First-principles data

compound  space group  theory  largest long-lived d-shell local moment in the paramagnetic state [μ_B]  max. d-shell μ_inst [μ_B]  ratio of the quasiparticle effective mass to the band mass
Pt2PdSb2  No. 166  PBEsol+DMFT  0.024  0.709  1.006